AMSET without the carriers' screening of phonons (r²SCAN's bands fitted to HSE06's, with spin-orbit coupling) predicts that Ca2Ni3O8 (#12) (temperature: 600, bands: hse06, carriers: holes, doping: 19) has a Seebeck coefficient with 10¹⁹ holes per cm³ at 600 K by AMSET of 529 μV/K, a peak power factor with holes at 600 K by AMSET of 3.6 μW/(cm K²), a peak power factor with holes at 600 K by AMSET along the best axis of 5.2 μW/(cm K²), a ratio of the best axis's peak power factor with holes at 600 K by AMSET to the worst axis's at that doping of 5.0 and a peak figure of merit with holes at 600 K for an assumed lattice of 0.20. AMSET without the carriers' screening of phonons (r²SCAN's bands fitted to HSE06's, with spin-orbit coupling) predicts that NaAgIn2Se4 (#10) has a Seebeck coefficient with 10¹⁹ holes per cm³ at 600 K by AMSET of 466 μV/K, a rate at which polar phonons scatter holes in the pure crystal at 600 K of 182.2 per ps, a share of polar phonons in the pure crystal's scattering of holes at 600 K of 85 % and a conductivity with 10¹⁹ holes per cm³ at 600 K by AMSET of 24 S/cm. AMSET without the carriers' screening of phonons (r²SCAN's bands fitted to HSE06's, with spin-orbit coupling) gives CuZnAuSiTe4 (#82) (temperature: 600, bands: hse06, carriers: holes, doping: 19) a Seebeck coefficient with 10¹⁹ holes per cm³ at 600 K by AMSET of 339 μV/K, a peak power factor with holes at 600 K by AMSET of 24.4 μW/(cm K²), a peak power factor with holes at 600 K by AMSET along the best axis of 25.0 μW/(cm K²), a ratio of the best axis's peak power factor with holes at 600 K by AMSET to the worst axis's at that doping of 1.1 and a peak figure of merit with holes at 600 K for an assumed lattice of 0.83. AMSET without the carriers' screening of phonons (r²SCAN's bands fitted to HSE06's, with spin-orbit coupling) predicts that HgCd2Te3 (#36) (temperature: 600, bands: hse06, carriers: holes, doping: 19) has a Seebeck coefficient with 10¹⁹ holes per cm³ at 600 K by AMSET of 368 μV/K, a peak power factor with holes at 600 K by AMSET of 11.1 μW/(cm K²), a peak power factor with holes at 600 K by AMSET along the best axis of 11.4 μW/(cm K²), a ratio of the best axis's peak power factor with holes at 600 K by AMSET to the worst axis's at that doping of 1.1 and a peak figure of merit with holes at 600 K for an assumed lattice of 0.43. AMSET without the carriers' screening of phonons (r²SCAN's bands fitted to HSE06's, with spin-orbit coupling) gives Cu2ZnSiTe4 (#82) (temperature: 600, bands: hse06, carriers: holes, doping: 19) a Seebeck coefficient with 10¹⁹ holes per cm³ at 600 K by AMSET of 352 μV/K. AMSET without the carriers' screening of phonons (r²SCAN's bands fitted to HSE06's, with spin-orbit coupling) gives BaTa2Se4 (Pbcm) (temperature: 600, bands: hse06, carriers: holes, doping: 19) a Seebeck coefficient with 10¹⁹ holes per cm³ at 600 K by AMSET of 351 μV/K, a peak power factor with holes at 600 K by AMSET of 14.5 μW/(cm K²), a peak power factor with holes at 600 K by AMSET along the best axis of 21.3 μW/(cm K²), a ratio of the best axis's peak power factor with holes at 600 K by AMSET to the worst axis's at that doping of 4.0 and a peak figure of merit with holes at 600 K for an assumed lattice of 0.67. AMSET without the carriers' screening of phonons (r²SCAN's bands fitted to HSE06's, with spin-orbit coupling) gives HgZnTe2 (#122) (temperature: 600, bands: hse06, carriers: holes, doping: 19) a Seebeck coefficient with 10¹⁹ holes per cm³ at 600 K by AMSET of 356 μV/K, a peak power factor with holes at 600 K by AMSET of 12.3 μW/(cm K²), a peak power factor with holes at 600 K by AMSET along the best axis of 12.4 μW/(cm K²), a ratio of the best axis's peak power factor with holes at 600 K by AMSET to the worst axis's at that doping of 1.0 and a peak figure of merit with holes at 600 K for an assumed lattice of 0.50. AMSET without the carriers' screening of phonons (r²SCAN's bands fitted to HSE06's, with spin-orbit coupling) predicts that Hg2Ni3O8 (C2/m) (temperature: 600, bands: hse06, carriers: holes, doping: 19) has a Seebeck coefficient with 10¹⁹ holes per cm³ at 600 K by AMSET of 546 μV/K, a peak power factor with holes at 600 K by AMSET of 8.7 μW/(cm K²), a peak power factor with holes at 600 K by AMSET along the best axis of 13.1 μW/(cm K²), a ratio of the best axis's peak power factor with holes at 600 K by AMSET to the worst axis's at that doping of 8.3 and a peak figure of merit with holes at 600 K for an assumed lattice of 0.43. AMSET without the carriers' screening of phonons (r²SCAN's bands fitted to HSE06's, with spin-orbit coupling) gives MgZn3Sb4 (#7) (temperature: 600, bands: hse06, carriers: holes, doping: 19) a Seebeck coefficient with 10¹⁹ holes per cm³ at 600 K by AMSET of 292 μV/K, a peak power factor with holes at 600 K by AMSET of 25.8 μW/(cm K²), a peak power factor with holes at 600 K by AMSET along the best axis of 33.2 μW/(cm K²), a ratio of the best axis's peak power factor with holes at 600 K by AMSET to the worst axis's at that doping of 1.8 and a peak figure of merit with holes at 600 K for an assumed lattice of 0.79. AMSET without the carriers' screening of phonons (r²SCAN's bands fitted to HSE06's, with spin-orbit coupling) gives LiCu2VO4 (#121) (temperature: 600, bands: hse06, carriers: holes, doping: 19) a Seebeck coefficient with 10¹⁹ holes per cm³ at 600 K by AMSET of 600 μV/K, a peak power factor with holes at 600 K by AMSET of 4.1 μW/(cm K²), a peak power factor with holes at 600 K by AMSET along the best axis of 5.5 μW/(cm K²), a ratio of the best axis's peak power factor with holes at 600 K by AMSET to the worst axis's at that doping of 1.6 and a peak figure of merit with holes at 600 K for an assumed lattice of 0.23. AMSET without the carriers' screening of phonons (r²SCAN's bands fitted to HSE06's, with spin-orbit coupling) predicts that Au3Sn5P6 (#217) (temperature: 600, bands: hse06, carriers: holes, doping: 19) has a Seebeck coefficient with 10¹⁹ holes per cm³ at 600 K by AMSET of 476 μV/K, a peak power factor with holes at 600 K by AMSET of 81.7 μW/(cm K²), a peak power factor with holes at 600 K by AMSET along the best axis of 81.7 μW/(cm K²), a ratio of the best axis's peak power factor with holes at 600 K by AMSET to the worst axis's at that doping of 1.0 and a peak figure of merit with holes at 600 K for an assumed lattice of 2.47. AMSET without the carriers' screening of phonons (r²SCAN's bands fitted to HSE06's, with spin-orbit coupling) predicts that InSbSi2Te6 (#146) (temperature: 600, bands: hse06, carriers: holes, doping: 19) has a Seebeck coefficient with 10¹⁹ holes per cm³ at 600 K by AMSET of 495 μV/K, a peak power factor with holes at 600 K by AMSET of 12.7 μW/(cm K²), a peak power factor with holes at 600 K by AMSET along the best axis of 14.7 μW/(cm K²), a ratio of the best axis's peak power factor with holes at 600 K by AMSET to the worst axis's at that doping of 1.7 and a peak figure of merit with holes at 600 K for an assumed lattice of 0.61. AMSET without the carriers' screening of phonons (r²SCAN's bands fitted to HSE06's, with spin-orbit coupling) predicts that ScSbTe3 (#15) (temperature: 600, bands: hse06, carriers: holes, doping: 19) has a Seebeck coefficient with 10¹⁹ holes per cm³ at 600 K by AMSET of 438 μV/K, a peak power factor with holes at 600 K by AMSET of 10.6 μW/(cm K²), a peak power factor with holes at 600 K by AMSET along the best axis of 14.6 μW/(cm K²), a ratio of the best axis's peak power factor with holes at 600 K by AMSET to the worst axis's at that doping of 2.3 and a peak figure of merit with holes at 600 K for an assumed lattice of 0.46. AMSET without the carriers' screening of phonons (r²SCAN's bands fitted to HSE06's, with spin-orbit coupling) gives NaPb2LaSe4 (#74) (temperature: 600, bands: hse06, carriers: holes, doping: 19) a Seebeck coefficient with 10¹⁹ holes per cm³ at 600 K by AMSET of 339 μV/K. AMSET without the carriers' screening of phonons (r²SCAN's bands fitted to HSE06's, with spin-orbit coupling) predicts that NaMg3NbAs4 (#215) (temperature: 600, bands: hse06, carriers: holes, doping: 19) has a Seebeck coefficient with 10¹⁹ holes per cm³ at 600 K by AMSET of 491 μV/K, a peak power factor with holes at 600 K by AMSET of 10.7 μW/(cm K²), a peak power factor with holes at 600 K by AMSET along the best axis of 10.7 μW/(cm K²), a ratio of the best axis's peak power factor with holes at 600 K by AMSET to the worst axis's at that doping of 1.0 and a peak figure of merit with holes at 600 K for an assumed lattice of 0.51. AMSET without the carriers' screening of phonons (r²SCAN's bands fitted to HSE06's, with spin-orbit coupling) gives Lu2Y2C3 (#199) (temperature: 600, bands: hse06, carriers: holes, doping: 19) a Seebeck coefficient with 10¹⁹ holes per cm³ at 600 K by AMSET of 328 μV/K, a peak power factor with holes at 600 K by AMSET of 21.2 μW/(cm K²), a peak power factor with holes at 600 K by AMSET along the best axis of 21.2 μW/(cm K²), a ratio of the best axis's peak power factor with holes at 600 K by AMSET to the worst axis's at that doping of 1.0 and a peak figure of merit with holes at 600 K for an assumed lattice of 0.72.